compound, case, theory, remark, barrier height ΔE‡ referenced to the adsorbed reactant state [eV], ΔETS (vs. separated reactants) [eV], reverse barrier height measured from the adsorbed product state [eV], "overall barrier for reaction and desorption, taken as the largest uphill energy difference from any earlier to any later state [eV]"
"hydroxylated α-cristobalite SiO₂(101) (single silanols, 4.9 OH/nm²)", "reaction O-W(NtBu)2(NMe2)* + H → O-W(NtBu)2(NMeCH2)* + H2 (hydrogen abstraction by a radical; following O-H* + W(NtBu)2(NMe2)2 → O-W(NtBu)2(NMe2)* + HNMe2; the grafted W is bonded to one O of the surface), cell area 1.63 nm²", HSE06-D3(BJ)//r2SCAN+rVV10, not checked against measurements, 0.07, 0.13, 0.66, 0.13